DFT results

r2SCAN+rVV10 predicts that orthorhombic Ca4AsNTe (No. 63) has a number of 5s electrons per tellurium atom in filled states of 1.8, a DOS-weighted average of E − E_VBM over occupied Te 5s states of -11.54 eV, a number of 5p electrons per tellurium atom in filled states of 5.3 and a DOS-weighted average of E − E_VBM over occupied Te 5p states of -3.23 eV.

r2SCAN+U predicts that triclinic CuAm2(SO4)2(TeO3)2 (No. 2) has a number of 2p electrons per oxygen atom in filled states of 4.9 and a DOS-weighted average of E − E_VBM over occupied O 2p states of -4.31 eV.